Simulation summary

With r²SCAN, we obtain for the (010) surface of Mg4CuIn in C2/c (12.4 Å film) an average distance from each atom to its closest neighbor of 2.729 Å, a slab thickness between the outermost nuclei of 10.44 Å and a closest atom–atom distance of 2.642 Å.
With r²SCAN, we obtain for a (1 0 0)-oriented surface of double perovskite Sr2CoOsO6 in I4/m, tetragonal (thickness t = 11.0 Å) (remark: doubtful) an average distance from each atom to its closest neighbor of 2.014 Å, a slab thickness between the outermost nuclei of 10.46 Å and a closest atom–atom distance of 1.733 Å.
Calculations on the (110) surface of CrIr5 in P4/mmm (3.8 Å film) with r²SCAN yield an average distance from each atom to its closest neighbor of 2.485 Å, a slab thickness between the outermost nuclei of 1.774 Å and a closest atom–atom distance of 2.383 Å.
Calculations on a (1 1 0)-oriented surface of BaCa3Se4 in P4/mmm, tetragonal (thickness t = 6.1 Å) with HSE06 yield an average distance from each atom to its closest neighbor of 2.940 Å, a slab thickness between the outermost nuclei of 3.441 Å and a closest atom–atom distance of 2.880 Å.
With PBEsol, we obtain for a (100) thin film of ZrTiAg (thickness ≈ 9 Å, Cu substituted for the outermost Ag) an average distance from each atom to its closest neighbor of 2.726 Å, a vertical distance between the top and bottom atoms of 7.442 Å and a shortest interatomic distance between a substituted site and the remainder of the film of 2.563 Å.
With r²SCAN, we obtain for the (100) surface of MnAlGe in Pnma (12.4 Å film) an average distance from each atom to its closest neighbor of 2.601 Å, a slab thickness between the outermost nuclei of 12.37 Å and a closest atom–atom distance of 2.546 Å.
Calculations on a (0 1 0)-oriented surface of PdNiTe in Pnma, orthorhombic (thickness t = 3.7 Å) with r²SCAN yield an average distance from each atom to its closest neighbor of 2.395 Å, a slab thickness between the outermost nuclei of 2.945 Å and a closest atom–atom distance of 2.302 Å.
With r²SCAN, we obtain for a (0 1 0)-oriented surface of La3In2Ga2 in C2/m, monoclinic (thickness t = 4.1 Å) an average distance from each atom to its closest neighbor of 2.829 Å, a slab thickness between the outermost nuclei of 2.562 Å and a closest atom–atom distance of 2.505 Å.
With HSE06, we obtain for a (11-20)-oriented surface of CsAcS2 in R-3m, rhombohedral (thickness t = 8.9 Å) an average distance from each atom to its closest neighbor of 3.019 Å, a slab thickness between the outermost nuclei of 6.994 Å and a closest atom–atom distance of 2.813 Å.
Calculations on a (0 0 1)-oriented surface of AuCu3Al2 in I4_1/amd, tetragonal (thickness t = 23.0 Å) with r²SCAN yield an average distance from each atom to its closest neighbor of 2.611 Å, a slab thickness between the outermost nuclei of 21.19 Å and a closest atom–atom distance of 2.520 Å.
Calculations on a (0 1 0)-oriented surface of Ta3W2Mo3 in Immm, orthorhombic (thickness t = 6.7 Å) with r²SCAN yield an average distance from each atom to its closest neighbor of 2.708 Å, a slab thickness between the outermost nuclei of 4.455 Å and a closest atom–atom distance of 2.664 Å.
With r²SCAN, we obtain for a (0 0 1)-oriented surface of Pb2CdTe3 in Immm, orthorhombic (thickness t = 13.2 Å) an average distance from each atom to its closest neighbor of 3.002 Å, a slab thickness between the outermost nuclei of 10.96 Å and a closest atom–atom distance of 2.845 Å.